Q: What does r²SCAN give for Ir4Cu2B3 in Amm2, No. 38?
A: The volume is 11.2 Å³/atom.

Task: estimate the Boltzmann equation in r2SCAN result for MnCo5Ga4 in P4/mmm (temperature: 300) (remark: without scattering by electrons or spins; metallic, and in good metals electrons carry most of the heat; the lattice part leaves out scattering by electrons, so may be too high).
Answer: mean lattice thermal conductivity at 300 K by the Boltzmann equation in r2SCAN 17.64 W/(m K), lattice thermal conductivity in its worst direction at 300 K by the Boltzmann equation in r2SCAN 14.20 W/(m K) and ratio of the best direction's lattice thermal conductivity to the worst's at 300 K by the Boltzmann equation in r2SCAN 1.36

Task: estimate the r²SCAN result for Ag2CdSiSe2S2 in C2, No. 5.
Answer: density 5.03 g/cm³, energy above competing phases 33 meV/atom and cohesive energy 3.30 eV/atom

In the lab, NbAs (I41md) shows a density of 7.93 g/cm³ (tetragonal).
Q: What does r2SCAN+rVV10 give for NbAs in I41md?
A: The density is 7.99 g/cm³, the energy above competing phases is -118 meV/atom, the cohesive energy is 5.73 eV/atom and the states at Fermi level is 0.06 per eV per atom.

Q: What does r2SCAN+rVV10 give for Sr4ZrN4 in P-1, No. 2?
A: The lattice thermal conductivity in its best direction at 300 K by the Boltzmann equation in r2SCAN is 3.31 W/(m K).

Task: estimate the r²SCAN result for a (001)-oriented CsGaBr4 surface in Pnma, No. 62.
Answer: ionization energy 7.25 eV

Q: What does mBJ give for ZnInAsTe in R3m, No. 160?
A: The calculated excess of the least direct gap over the band gap in mBJ is 0.00 eV.

Task: estimate the r2SCAN+rVV10 result for a (100)-oriented Th2Rh2Cd surface in P4/mbm, No. 127.
Answer: surface energy 1.51 J/m2